Simulation summary

Sr2LaCu2ZnSi3(312) slab (Cmcm, #63); LDA; surface formation energy: 1.05 J m-2
CaTl2Sb2 (R-3m, #166); r2SCAN; calculated bandgap energy: 0.00 eV
Li2TaNbO4 (Pm, #6); r2SCAN+rVV10; enthalpy of formation: -2.48 eV per atom
MoC (Immm), (001) surface, slab: large; r2SCAN; r2SCAN-calculated adsorption energy E_ads for H2O: -0.29 eV
Pt2GaAl (P21, #4); r2SCAN+rVV10; calculated bandgap energy: 0.00 eV
Fe(SO4)F (P4/n); r2SCAN; bulk elastic modulus: 77 GPa
Tl2Mg13Cd4Te18 (Pmm2, #25); r2SCAN; net spin moment: 0.00 Bohr magnetons per atom
Ir5Zn2SiB2 (P4/mbm, #127); r2SCAN; G: 106 GPa; modulus of elasticity in tension: 283 GPa
Ru2VSi (Fm-3m, #225); r2SCAN, from the Fermi surface; mean plasma frequency: 2.18 eV
Cr2Ti2N5 (C2/m, #12); r2SCAN; bulk elastic modulus: 217 GPa
Ta2IrAl3 (R-3m, #166); r2SCAN; net transport spin polarization along the majority-spin direction: 0.00 %; minimum directional plasma frequency: 3.64 eV; ħω_p (largest principal component): 3.80 eV; resistivity–mean free path product: 15.0 10⁻¹⁶ Ω m²; ρλ figure of merit along the optimum axis: 13.4 10⁻¹⁶ Ω m²; product of bulk resistivity and mean free path along the least favourable axis: 16.0 10⁻¹⁶ Ω m²
Mg2ZnWN4 (Pmn21, #31); r2SCAN+rVV10; bulk elastic modulus: 143 GPa
Ac3BiSe3 (R3c); HSE06; calculated bandgap energy: 1.18 eV
Cs7BaPd12S16 (Cm); r2SCAN; enthalpy of formation: -0.91 eV per atom
KSr3Pb3Cl13 (R3); r2SCAN; G: 9 GPa; modulus of elasticity in tension: 25 GPa
CsLa24O36 (C2/m, #12); r2SCAN; net spin moment: 0.00 Bohr magnetons per atom